{"formula": "β-Si3N4(0001) with 6.0 NH2 and 6.0 NH per nm²", "case": "reaction N-WF5* + NH3 → N-WF4(NH2)* + HF (co-reactant's ligand exchange; following N-H* + WF6 → N-WF5* + HF; the grafted W is bonded to one N of the surface; one surface proton has also moved), 1.50 nm² cell", "xc": "r2SCAN+rVV10", "remark": "this method missed its lab check on barriers", "activation barrier (from the adsorbed state) [eV]": 0.79, "transition-state energy (relative to the separated reactants) [eV]": 0.31, "reverse barrier (from the adsorbed products) [eV]": 0.24, "overall barrier (largest rise from any state to a later one, desorption included) [eV]": 1.18}